{"compound": "γ-Ge3N4", "method": "DFT-PBEsol", "cell volume per atom [Å^3/atom]": 10.0}
{"compound": "tetragonal PdAg2GeO4", "space_group": "I-4m2, #119", "method": "AM05", "E_form [eV atom⁻¹]": -0.48}